Computed values

Ni$_{9}$Fe$_{2}$Mn (P-3m1), [1-100] axis strained uniaxially by +1.5%
functional: revPBE
net magnetization: 1.21 μ_B/atom

LuAg2GaO4 (P1)
functional: GGA-PBE
crystallographic density D$_{x}$: 7.700 g/cm^3
average nearest-neighbor distance: 2.074 angstrom
cell length a: 6.487 angstrom
unit cell dimension b: 6.523 angstrom
c-axis lattice parameter: 8.516 angstrom

ilmenite NaBiO3 (R-3)
functional: PBE0@PBE
calculated band gap E$_{g}$: 3.30 eV
experiment: band gap 2.6 eV

Mg16Sc6Co7 (Fm-3m)
functional: GGA-PBE
average volume per atom: 18.4 A^3/atom

MoZrTe$_{4}$ (P2/m)
functional: rev-vdW-DF2
formation energy: -0.45 eV per atom

ordered Ca$_{0.5}$Sr$_{0.5}$F$_{2}$ (R-3m)
functional: GGA-PBEsol
remark: without LO-TO splitting
top zone-centre optical mode: 325 cm-1

chalcopyrite GaCuSe$_{2}$ (I-42d), [110] axis strained uniaxially by -0.5%
functional: MACE-MPA-0 (machine-learned potential)
lowest optical phonon frequency at Γ (imaginary shown as negative): 64.36 cm-1

Co$_{2}$CS (Pmn2$_{1}$), -1.5% isotropic strain within the (010) plane
functional: GGA-PBE
density of states within about 0.2 eV of the Fermi energy: 0.731 states/eV per atom
E$_{strain}$: 5.348 meV per atom
mean in-plane stress σ$_{∥}$ (positive = tensile): -5.039 GPa

Zn$_{6}$K$_{2}$O$_{7}$ (P4$_{2}$/mnm), +1.5% (100) biaxial strain, out-of-plane dimension fixed
functional: LDA
calculated band gap E$_{g}$: 0.70 eV

PbGe7 (P3m1)
functional: GGA-PBEsol
lowest optical phonon frequency at Γ (imaginary shown as negative): 28.81 cm-1

GaSbO$_{4}$ (P3$_{1}$21)
functional: PET-OMAD-S (machine-learned potential)
average volume per atom: 15.2 A^3/atom

ordered InP$_{0.5}$Sb$_{0.5}$ (P-4m2)
functional: GGA-PBE
remark: doubtful
Hill-averaged shear modulus G$_{H}$: 22.09 GPa
polycrystalline Young's modulus (Hill): 57.09 GPa
C$_{11}$: 76.84 GPa
C$_{12}$: 25.38 GPa
C$_{13}$: 34.70 GPa
C$_{33}$: 68.08 GPa

ordered GeSe$_{0.5}$Te$_{0.5}$ (P4/mmm)
functional: r²SCAN
average volume per atom: 24.5 A^3/atom

RbCsTeI$_{6}$ (F-43m), [001] axis strained uniaxially by +1.5%
functional: LDA
CBM effective mass: 0.20 m_e

zinc-blende ScN (F-43m)
functional: GGA-PBEsol
remark: doubtful
harmonic mean of the directional hole effective masses: 1.645 m_e

BPO$_{4}$ (C2)
functional: PBE0@PBE
calculated lowest direct bandgap: 6.737 eV

MgNb3 (Pm-3n)
functional: PET-OMAD-S (machine-learned potential)
lowest optical phonon frequency at Γ (imaginary shown as negative): 85.36 cm-1

marcasite-type FeP$_{2}$ (Pnnm)
functional: GGA-PBE
average volume per atom: 12.7 A^3/atom

AlIn$_{2}$Sb$_{3}$ (I-4m2)
functional: PET-OMat-S (machine-learned potential)
lowest optical phonon frequency at Γ (imaginary shown as negative): 38.70 cm-1

Ti$_{2}$C (Fd-3m)
functional: WC
density of states within about 0.4 eV of the Fermi energy: 0.533 states/eV per atom

PbGeTi2O6 (P4/mmm), at 20 GPa
functional: PET-OMAD-S (machine-learned potential)
average volume per atom: 10.7 A^3/atom

rhombohedral Bi (R-3m)
functional: GGA-PBE
C$_{44}$: 6.15 GPa
direction-averaged Drude plasma frequency: 2.197 eV
intraband plasma energy for polarisation parallel to the basal plane: 2.355 eV
Poisson's ratio (Voigt–Reuss–Hill average): 0.337
polycrystalline longitudinal elastic wave velocity v$_{l}$: 2.163 km s⁻¹
aggregate shear-wave velocity V$_{S}$: 1.072 km s⁻¹
experiment: C44 10.8 GPa (trigonal, single crystal, 293 K), Poisson's ratio 0.33 (293 K, isotropic solid), longitudinal speed of sound 2.18 km/s (bulk (plate) velocity), transverse speed of sound 1.1 km/s (polycrystal, 293 K)

ScInAlN3 (C2/m)
functional: PET-OMat-S (machine-learned potential)
formation energy: -0.84 eV per atom

CuNb (P-6m2)
functional: GGA-PBE
density of states within about 0.2 eV of the Fermi energy: 0.844 states/eV per atom
mean carrier speed at the Fermi energy: 4.812 10⁵ m/s

Hf$_{7}$CN$_{6}$ (R-3m), -2% isotropic strain within the (0001) plane
functional: r²SCAN
density of states within about 0.4 eV of the Fermi energy: 0.260 states/eV per atom
E$_{strain}$: 15.67 meV per atom
mean in-plane stress σ$_{∥}$ (positive = tensile): -10.89 GPa

Al$_{3}$Mn$_{2}$Y (P6/mmm)
functional: PET-OMat-S (machine-learned potential)
lowest optical phonon frequency at Γ (imaginary shown as negative): 84.90 cm-1

NbHf$_{5}$CN$_{5}$ (P3m1), at 4 gigapascals
functional: r²SCAN
density of states within about 0.4 eV of the Fermi energy: 0.286 states/eV per atom

SnGe$_{3}$HfSiN$_{8}$ (Pm), [100] axis strained uniaxially by +1.5%
functional: GGA-PBE
remark: doubtful
harmonic mean of the directional hole effective masses: 1.593 m_e

AgNb (Pm-3m)
functional: GGA-PBE
formation energy: 0.53 eV per atom

W$_{3}$NbCN$_{3}$ (P3m1)
functional: LDA
calculated band gap E$_{g}$: 0.00 eV

BiHgCaF (P4/nmm)
functional: PET-MAD-S 1.6 (machine-learned potential)
remark: doubtful: it relaxed to a cell whose proportions differ from the given one's by over 8%
formation energy: -1.62 eV per atom

brookite TiO$_{2}$, +1.8% shear, axes [010] and [001]
functional: GFN1-xTB (tight binding)
calculated band gap E$_{g}$: 2.06 eV
experiment: unstrained TiO2 (brookite, Pbca): band gap 3.1 eV